DFT results

When a neutral Sr vacancy in SrHfIr2Al in I-4m2 (25-atom cell, from the pure elements) is calculated with GAM (remark: doubtful: it includes the strain energy of another functional's geometry), the formation energy is 2.35 eV.

When the point defect Heᵢ× in LiSrCuF₆ in P312 (vs. pure elements, 27 atoms/cell) is calculated with DFT-PBEsol, the formation energy is 0.37 eV.

We ran MS0 on a neutral Ge vacancy (site 1 of 2) in Si4CGe3 in Pmm2 (32-atom cell, from the pure elements) (remark: doubtful: it includes the strain energy of another functional's geometry) and found that its formation energy is 2.58 eV.

We ran DFT-PBEsol on the point defect Vac_{Ga}× in InGa₂AlSb₄ in P-4m2 (vs. pure elements, 32 atoms/cell) and found that its formation energy is 1.99 eV.

We ran DFT (r2SCAN) on the point defect Vac_{Te}× (site 2 of 2) in ordered ZnSe₀.₂₅Te₀.₇₅ in Pmm2 (vs. pure elements, 32 atoms/cell) and found that its formation energy is 3.31 eV.

We ran DFT (r2SCAN) on the point defect Vac_{Ca}× (site 3 of 3) in SrCa₅Zn₆ in C2/m (vs. pure elements, 36 atoms/cell) and found that its formation energy is 1.73 eV.

We ran DFT (r2SCAN) on the point defect Sᵢ× in Rb₂As₂SSe₃ in P1 (vs. pure elements, 32 atoms/cell) and found that its formation energy is 0.36 eV.

We ran mBEEF on the point defect Vac_{As}× (site 3 of 3) in Ga₆Al₂As₃Sb₅ in Pm (vs. pure elements, 32 atoms/cell) (remark: doubtful: it includes the strain energy of another functional's geometry) and found that its formation energy is 4.03 eV.

When the point defect Vac_{Al}× (next to 4 Ni) in NiAg₂Al₄ in I4mm (vs. pure elements, 35 atoms/cell) is calculated with DFT-PBEsol (remark: doubtful), the formation energy is 1.37 eV.

When the point defect B_{Ru}× in LaRuCoB₂ in I-4m2 (vs. pure elements, 25 atoms/cell) is calculated with r²SCAN-L (remark: doubtful: it includes the strain energy of another functional's geometry), the formation energy is 2.47 eV.

We ran DFT (r2SCAN) on the point defect Te_{Se}× in Cd₄MnSe₄Te in I-4 (vs. pure elements, 30 atoms/cell) and found that its formation energy is 0.53 eV.

We ran DFT (LDA) on a neutral Zr-on-Hf antisite (13-fold site) in Hf3ZrRh2 in P4/mmm (24-atom cell, from the pure elements) (remark: doubtful: it includes the strain energy of another functional's geometry) and found that its formation energy is 0.01 eV.

We ran DFT (r2SCAN) on the point defect Vac_{Co}× (site 2 of 3) in TiWCo₄ in P-6m2 (vs. pure elements, 36 atoms/cell) (remark: doubtful: it includes the strain energy of another functional's geometry) and found that its formation energy is 1.29 eV.

When the point defect Vac_{W}× (next to 3 S and 3 Te) in ordered WS₀.₅Te₁.₅ in Pmn2₁ (vs. pure elements, 24 atoms/cell) is calculated with r²SCAN+rVV10, the formation energy is 3.49 eV.

When the point defect Va_{V}× (site 4 of 7) in V₁₅Co in Cmmm (32-atom host supercell, Co-rich regime) is calculated with DFT (r2SCAN), the formation energy is 2.90 eV.

We ran DFT (r2SCAN) on the point defect Vac_{Mo}× (site 1 of 5) in WMo₁₄Al in P4/mmm (vs. pure elements, 32 atoms/cell) and found that its formation energy is 4.06 eV.